Compound, Symmetry, System, Functional, Remark, Result
ordered Cd0.5Hg0.5S0.25Se0.75, "P3m1, no. 156", "(11-20) slab, 4.3 Å film", LDA, -, electron affinity (EA) 4.01 eV
Zn3NiO4, "Cmmm, no. 65", -, PBEsol, not the ground state, V/N 9.5 A^3/atom
CoNiInSb, P21, "(100) surface, 19.4 Å film", HSE06, doubtful: it includes the strain energy of another functional's geometry, E_surf 0.73 J/m^2
Ag12In3Au, Im-3m, -, SCAN+rVV10, -, electronic density of states near the Fermi level (within about 0.4 eV) 0.267 states/eV per atom
TiPt2Cu, "P4/mmm, no. 123", "(110) slab, 9.1 Å film", MACE-MPA-0 (machine-learned potential), -, E_surf 1.41 J/m^2
LaPd5Al2, "I4/mmm, no. 139", "V_Al^{0} defect, 32-atom cell, from the pure elements", HSE06, doubtful: it includes the strain energy of another functional's geometry, defect formation energy 2.61 eV
TiSiSb, "P4/nmm, no. 129", "(100) slab, 9.0 Å film", PBEsol, -, work function Φ 4.32 eV
Hf2Zr2CN, "Cmmm, no. 65", "O_N defect, 1 in 4", PBEsol, -, energy of substitution -1.64 eV
In2ZrTe3, "C2/m, no. 12", "(010) slab, 6.4 Å film", r2SCAN, -, E_surf 0.55 J/m^2
double perovskite LiLa2SbO6, -, "(010) slab, 11.5 Å film", r2SCAN, -, calculated bandgap energy 2.92 eV
Sr2In2Al, C2/m, "neutral Sr interstitial, 30-atom cell", r2SCAN, -, maximum host-atom displacement 0.595 angstrom
Y3IrO, "Cmcm, no. 63", "(100) slab, 5.5 Å film", HSE06, doubtful: it includes the strain energy of another functional's geometry, E_surf 1.22 J/m^2
Ti15WSn4C8P4, P3m1, -, HSE06, -, electronic density of states near the Fermi level (within about 0.4 eV) 0.275 states/eV per atom
ordered K1.5Na0.5ZnSn, "Pm, no. 6", "H_i^{0} defect, 32-atom cell", MS-B86bl, -, calculated largest eigenvalue gap in the neighborhood of the Fermi level 0.290 eV; calculated HOMO-LUMO energy gap ΔEHL 0.000 eV
PdNi3Se6, "R3, no. 146", "Pd_Ni^{0} defect (site 3 of 3), 30-atom cell", BEEF-vdW, -, electronic density of states near the Fermi level (within about 0.4 eV) 0.577 states/eV per atom
Y4InSeS2, "I-4m2, no. 119", -, PET-MAD-S 1.6 (machine-learned potential), -, bulk elastic modulus 70 GPa
Sc3HfCo4, "Pmmm, no. 47", "Sc_Hf^{0} defect, 32-atom cell", PBEsol, -, electronic density of states near the Fermi level (within about 0.4 eV) 0.562 states/eV per atom; spin polarisation in the vicinity of the Fermi level 16.57 %; net spin magnetic moment per cell 4.151 μB; maximum spin magnetic moment on a single atom 0.443 μB
ordered PdBiTe0.5Se0.5, "P21, no. 4", -, PBEsol, -, electronic density of states near the Fermi level (within about 0.4 eV) 0.418 states/eV per atom; mixing enthalpy with respect to P213 PdBiSe and P213 PdBiTe 11.19 meV/atom
Ru2InSn, "P4/mmm, no. 123", -, SG4, -, electronic density of states near the Fermi level (within about 0.4 eV) 0.615 states/eV per atom
Y4SbAsSe2, P2/m, "Sn substituting for Sb, 1 in 4", MACE-MPA-0 (machine-learned potential), -, energy of substitution 0.82 eV
Y4SiSe3, "I4/mmm, no. 139", "(100) slab, 8.6 Å film", SG4, doubtful, electronic density of states near the Fermi level (within about 0.2 eV) 0.328 states/eV per atom
Ti5Al11, "Pmm2, no. 25", "Zn_Al defect (site 2 of 11), 9.09% Zn", rSCAN, -, electronic density of states near the Fermi level (within about 0.4 eV) 0.708 states/eV per atom
HfCoSi, "P4/nmm, no. 129", "(100) slab, 5.5 Å film", r2SCAN+rVV10, -, work function Φ 4.23 eV
Hg4Sr3ZnO8, "R-3m, no. 166", -, HSE06, -, E_form -1.43 eV per atom
ordered Cs0.25Rb0.75MgP, "I4mm, no. 107", -, HSE06, -, V/N 27.5 A^3/atom
Sn5Ge3P8, Cm, -, rev-vdW-DF2, -, V/N 24.9 A^3/atom
Cs2NiBr5, "I4mm, no. 107", -, vdW-DF-C09, doubtful: it includes the strain energy of another functional's geometry, E_form -1.50 eV per atom
anti-CdCl2-type Cs2O, -, "Cs_i^{0} defect, 36-atom cell", PBEsol, -, maximum host-atom displacement 1.462 angstrom
TiBiSe2, "P-6m2, no. 187", -, PBEsol, -, softest optical mode frequency at q = 0 (negative if unstable) 33.71 cm^-1
Y12Ni6Sn, Im-3, "Ag substituting for Ni, 1 in 12", HSE06, -, electronic density of states near the Fermi level (within about 0.4 eV) 0.632 states/eV per atom
La8PtPd5, I-4, "neutral Pd vacancy (site 1 of 2), 28-atom cell", HSE06, -, electronic density of states near the Fermi level (within about 0.4 eV) 0.782 states/eV per atom
ordered Ta0.5Nb0.5C, "P-6m2, no. 187", "B_C defect (next to 3 Nb and 2 Ta), 1 in 16", PBEsol, doubtful, electronic density of states near the Fermi level (within about 0.4 eV) 0.376 states/eV per atom